Simulation summary

Formula & Space group & Case & Theory & Remark & Result \\
\hline
Sc-Ru-Al-Sn compound Sc₃RuAl₃Sn₂ & P-62m, No. 189 & tungsten substitutional on scandium, 1 in 9 & OFR2 & - & density of states within about 0.4 eV of the Fermi level 0.334 states/eV per atom \\
Ni-In-Au-Ag compound NiIn₃AuAg & I4/mmm, No. 139 & - & PBEsol & - & density of states within about 0.4 eV of the Fermi level 0.431 states/eV per atom \\
hafnium vanadium oxide (HfV₃O₈) & Pmmm, No. 47 & iron substitutional on vanadium (site 1 of 3), 1 in 9 & r²SCAN+rVV10 & - & density of states within about 0.4 eV of the Fermi level 0.284 states/eV per atom; spin polarisation near the Fermi level 89.77 %; net spin moment of the cell 12 μB; largest spin moment on one atom 3.983 μB \\
titanium aluminum antimonide (Ti₁₀Al₃Sb₃) & P-62m, No. 189 & neutral antimony vacancy, 32-atom cell & LDA & - & density of states within about 0.4 eV of the Fermi level 1.061 states/eV per atom \\
tungsten titanium iridium oxide (WTi₂IrO₈) & Cmm2, No. 35 & fluorine substitutional on oxygen (site 2 of 4), 6.25% F & HSE06 & doubtful: this method may have relaxed the cell to another structure than the given one & density of states within about 0.4 eV of the Fermi level 0.114 states/eV per atom \\
In₆NPSb₄ & Pmm2, No. 25 & - & LDA & - & density of states within about 0.4 eV of the Fermi level 0.129 states/eV per atom \\
scandium titanium arsenide (ScTiAs₂) & C2/m, No. 12 & - & r2SCAN & - & density of states within about 0.4 eV of the Fermi level 0.490 states/eV per atom; energy of mixing from ScAs and TiAs in the P63/mmc structure 43.04 meV/atom \\
chromium manganese gold nitride (CrMn₂AuN) & P2, No. 3 & - & r2SCAN & - & density of states within about 0.4 eV of the Fermi level 0.383 states/eV per atom; largest spin moment on one atom 3.570 μB \\
ordered La₄Si₀.₅Ge₂.₅ & I-4, No. 82 & lead substitutional on germanium (site 2 of 2), 1 in 10 & HSE06 & - & density of states within about 0.4 eV of the Fermi level 0.293 states/eV per atom \\
zirconium sulfide (Zr₅S₈) & R-3m, No. 166 & chlorine substitutional on sulfur (4-fold site), 1 in 32 & LDA & doubtful: the cells may differ in a second way, such as a distortion that only some of them made, so their differences needn't come from the stated change & density of states within about 0.4 eV of the Fermi level 0.381 states/eV per atom \\
calcium copper oxide (CaCu₂O₃) & Pmmn, No. 59 & lead substitutional on copper, 1 in 16 & HSE06 & - & density of states within about 0.4 eV of the Fermi level 0.183 states/eV per atom \\
Ti₄AlSiN₂ & P-6m2, No. 187 & neutral aluminum vacancy, 32-atom cell & r2SCAN & - & density of states within about 0.4 eV of the Fermi level 0.530 states/eV per atom \\
Y-Pd-Zn compound YPd₄Zn₈ & C2/m, No. 12 & neutral yttrium on the palladium site, 26-atom cell & PBEsol & - & density of states within about 0.4 eV of the Fermi level 0.432 states/eV per atom \\
Zr2ZnN & P63/mmc & neutral Zn vacancy, 32-atom cell & HSE06 & - & density of states within about 0.4 eV of the Fermi level 0.401 states/eV per atom \\
TaSnS4 & P21/m & Nb substituting for Ta, 1 in 4 & HSE06+D3(BJ) & - & density of states within about 0.4 eV of the Fermi level 0.119 states/eV per atom \\
Sc5Fe2Cu & Fmmm & neutral Sc vacancy (5-fold site), 32-atom cell & HSE06 & - & density of states within about 0.4 eV of the Fermi level 0.651 states/eV per atom; spin polarisation near the Fermi level -8.47 %; net spin moment of the cell 8.818 μB; largest spin moment on one atom 2.809 μB \\
Y-Co-Ga compound Y₄CoGa₃ & Pmm2, No. 25 & neutral cobalt on the gallium site (site 2 of 3), 32-atom cell & LDA & - & density of states within about 0.4 eV of the Fermi level 1.033 states/eV per atom \\
V2TiMoS8 & Pmm2 & Pb substituting for V (site 2 of 2), 1 in 4 & r²SCAN+rVV10 & - & density of states within about 0.4 eV of the Fermi level 0.428 states/eV per atom; spin polarisation near the Fermi level 30.35 %; net spin moment of the cell 3.005 μB; largest spin moment on one atom 1.067 μB \\
zirconium tungsten molybdenum sulfide (ZrWMo₂S₈) & P-6m2, No. 187 & rhenium substitutional on molybdenum, 1 in 6 & PBEsol & - & density of states within about 0.4 eV of the Fermi level 0.269 states/eV per atom \\
Ti-Ir-Co compound Ti₄Ir₂Co & R-3m, No. 166 & neutral cobalt on the iridium site, 28-atom cell & HSE03 & - & density of states within about 0.4 eV of the Fermi level 0.589 states/eV per atom; spin polarisation near the Fermi level 21.79 %; largest spin moment on one atom 1.821 μB \\
V3Pd2 & I4/mmm & neutral V vacancy (13-fold site), 25-atom cell & HSEsol & - & density of states within about 0.4 eV of the Fermi level 0.620 states/eV per atom \\
TaMo₃Se₇Cl & Amm2, No. 38 & close pair & optB88-vdW & - & density of states within about 0.4 eV of the Fermi level 0.489 states/eV per atom \\
La-Rh-Co compound La₈Rh₃Co & R-3m, No. 166 & strontium substitutional on lanthanum (next to 3 Rh), 1 in 16 & HSE06 & - & density of states within about 0.4 eV of the Fermi level 0.759 states/eV per atom \\
calcium rhodium phosphide (CaRhP) & P2₁3, No. 198 & carbon substitutional on phosphorus, 1 in 8 & HISS & - & density of states within about 0.4 eV of the Fermi level 0.252 states/eV per atom \\
titanium molybdenum rhenium sulfide (TiMoReS₆) & - & neutral sulfur vacancy (next to 2 Mo and 1 Ti) in a sheet, 27-atom cell & PBEsol & - & density of states within about 0.4 eV of the Fermi level 0.289 states/eV per atom \\
Nb3Ir & Pm-3n & Lu substituting for Ir, 6.25% Lu & PBEsol & - & density of states within about 0.4 eV of the Fermi level 0.762 states/eV per atom \\
Ca-Pd-Ag compound CaPd₂Ag₄ & I4/mmm, No. 139 & - & r²SCAN+SOC & - & density of states within about 0.4 eV of the Fermi level 0.313 states/eV per atom \\
Ta-Mn-Ru-Ga compound TaMnRuGa & F-43m, No. 216 & neutral ruthenium on the tantalum site, 32-atom cell & PBEsol & - & density of states within about 0.4 eV of the Fermi level 0.877 states/eV per atom; spin polarisation near the Fermi level -46.86 %; net spin moment of the cell 8.286 μB; largest spin moment on one atom 1.344 μB \\
PtAgCu2 & R-3m & - & r²SCAN+rVV10 & - & density of states within about 0.4 eV of the Fermi level 0.346 states/eV per atom \\
strontium aluminum oxide (Sr₃AlO) & Pm-3m, No. 221 & chlorine substitutional on oxygen, 1 in 8 & r2SCAN & - & density of states within about 0.4 eV of the Fermi level 0.608 states/eV per atom \\
TaSnS3Se & P3m1 & - & HSE06+D3(BJ) & doubtful & density of states within about 0.4 eV of the Fermi level 0.236 states/eV per atom \\
Mg-Ru-Ga compound Mg₂RuGa₃ & R-3m, No. 166 & neutral gallium on the ruthenium site, 24-atom cell & r2SCAN & - & density of states within about 0.4 eV of the Fermi level 0.311 states/eV per atom \\